Calculated properties

1. delafossite AlCuO2 (R-3m), gap: own, wavelength: 348, period: 100, width: 30, height: 150: r²SCAN, with independent particles index of refraction of the film at 348 nm 2.84, imaginary part of the film's refractive index at 348 nm 1.04